Within r²SCAN+D3(BJ), SnPtS2Se2 (space group C2/m) (+0.8% uniaxial strain along [001]) is found to have a strain-induced change in total energy of 0.542 meV/atom and a stress along the uniaxial loading direction (positive for tension) of 0.975 GPa.

GaZn2AgSe4 (space group I-42m) (-2.4% strain applied along the [110] axis) was studied in MS0, where its theoretical bandgap energy equals 1.1 eV.

Within PET-OMat-S (machine-learned potential), HgPb2SeTe2 (space group Imm2) is found to have a heat of formation of -0.3 eV per atom.

Within PBEsol, CsSiS3 (space group P-1) (-0.75% strain applied along the [100] axis) is found to have a strain-induced change in total energy of 0.364 meV/atom and a stress along the uniaxial loading direction (positive for tension) of -0.576 GPa.

W2VTa (space group P2/m) was studied in HSE06, where its heat of formation equals 0.0 eV per atom.

TiSiO4 (space group F-43m) ((001) plane strained biaxially by -1.5%) was studied in WC, where its strain-induced change in total energy equals 2.649 meV/atom and its ⟨σ_∥⟩ (tension positive) equals -1.286 GPa.

Within r²SCAN+SOC, AgPt2Y (space group I4/mmm) is found to have a heat of formation of -0.8 eV per atom.

Within PBEsol+DMFT, Pd2GeSi (space group Fm-3m) is found to have a max. long-lived d moment (PM state) of 0.011 μ_B, a maximum equal-time d-shell moment of 0.751 μ_B and a quasi-particle mass in units of the bare band mass of 1.013.